| Crystal | Symmetry | Case | Method | Electron affinity (EA) [eV] |
|---|---|---|---|---|
| BiSbTe3 | C2/m, No. 12 | sheet, 2 monolayers | DFT-LDA | 4.7 |
| (11-20)-oriented MgS2 surface | R-3m, No. 166 | 5.9 Å slab | GGA-PBEsol | 3.8 |